Compound	Symmetry	Functional	Result
tetragonal iron tin germanide Fe₆SnGe	P4/mmm, no. 123	DFT (PBEsol)	elastic constant C13 176.1 GPa; elastic constant C33 223.0 GPa; elastic constant C44 111.8 GPa; largest spin moment on one atom 2.251 μB; Poisson's ratio (Hill average) 0.346; longitudinal speed of sound in a polycrystal 5.615 km/s
tetragonal intermetallic Zr₄AuAg	P4/mmm, no. 123	DFT (r2SCAN)	computed band gap 0.0 eV